{"formula": "CaMgYZn", "sg": "P4mm, No. 99", "xc": "GGA-PBEsol", "remark": "without LO-TO splitting", "highest-frequency Γ mode without LO–TO splitting [cm^-1]": 206}